Ge6MgMn6 (P6/mmm)
functional: GGA-PBEsol
formation energy: -0.22 eV per atom

ordered PbSnTe0.5Se1.5 (I4/mmm)
functional: SCAN
remark: doubtful: it includes the strain energy of another functional's geometry
formation energy: -0.41 eV per atom

ordered Sr2TiTa0.5Nb0.5O6 (I4/mmm)
functional: GGA-PBEsol
formation energy: -3.16 eV per atom

Co8MoNb3 (P-4m2)
functional: r²SCAN
remark: doubtful: it includes the strain energy of another functional's geometry
formation energy: -0.06 eV per atom

ordered In0.125Ga0.875Se, 2D sheet
functional: PET-OMat-S+D3(BJ) (machine-learned potential)
formation energy: -0.48 eV per atom

ordered AlGaP0.5Sb0.5Bi (C2)
functional: GGA-PBEsol
formation energy: -0.06 eV per atom

ordered BaZn0.25Cd0.75OSe (Pm)
functional: MACE-MPA-0 (machine-learned potential)
formation energy: -1.61 eV per atom

Bi2CoSe4 (R-3m)
functional: PET-OMat-S (machine-learned potential)
remark: doubtful: it includes the strain energy of another functional's geometry
formation energy: -0.20 eV per atom

ZrPtS2Se2 (Pm), sheet, 1 layer
functional: r2SCAN+D3(BJ)
formation energy: -0.94 eV per atom

Al2Ga3InN6 (P31m)
functional: RPBE
formation energy: -0.53 eV per atom

ordered InTe0.5Se0.5 (Cm), 2D sheet, 1 monolayer
functional: PBE+D3(BJ)
formation energy: -0.29 eV per atom

AlAs2In2Sb (P3m1)
functional: PET-OMAD-S (machine-learned potential)
formation energy: -0.18 eV per atom

ordered Hf0.5Ti0.5MoSi2 (C2/m)
functional: PET-OMAD-S (machine-learned potential)
formation energy: -0.42 eV per atom

HfMoN2 (P-6m2)
functional: GGA-PBEsol
remark: doubtful: it includes the strain energy of another functional's geometry
formation energy: -1.08 eV per atom

Ga2Al3As2Sb2P (Cm)
functional: LDA
formation energy: -0.28 eV per atom

Cd2MgO3 (P3m1)
functional: MACE-MPA-0 (machine-learned potential)
formation energy: -1.64 eV per atom

AlGa2In3S2Se4 (Cm)
functional: PET-OMat-S+D3(BJ) (machine-learned potential)
formation energy: -0.58 eV per atom

Na2ZnHgH6 (Fm-3m)
functional: WC
formation energy: -0.04 eV per atom

Sn3SSe5 (Cm)
functional: PBE+D3(BJ)
formation energy: -0.40 eV per atom

CO4Si (P321)
functional: GGA-PBE
formation energy: -1.64 eV per atom

GaSbTe3 (R3m), 2D sheet, 1 monolayer
functional: MACE-MPA-0 (machine-learned potential)
remark: doubtful: it includes the strain energy of another functional's geometry
formation energy: -0.16 eV per atom

MoSTe (P-3m1)
functional: LAK
remark: doubtful: it includes the strain energy of another functional's geometry
formation energy: -0.46 eV per atom

NbS4W (C2/m), 2D sheet, 1 monolayer
functional: PET-OMat-S (machine-learned potential)
remark: doubtful: it includes the strain energy of another functional's geometry
formation energy: -0.94 eV per atom

Mg2CdZnS2O2 (Pm)
functional: revTPSS
formation energy: -1.43 eV per atom